{"formula": "Na–O complex in 10-nm-thick Ga₂₁In₁₅N₃₆", "xc": "VASP (PBE+U)", "transition level referenced to the VBM [eV]": 0.8398, "nonradiative electron capture barrier [eV]": 0.206, "log10 of the trap-assisted (SRH) recombination lifetime [s]": -7.37, "decimal logarithm of the internal quantum efficiency at 10 amperes per square centimetre [%]": 1.15}
{"formula": "La₃SnN(111) surface", "sg": "No. 221", "xc": "r²SCAN+rVV10", "surface formation energy [J/m2]": 1.22}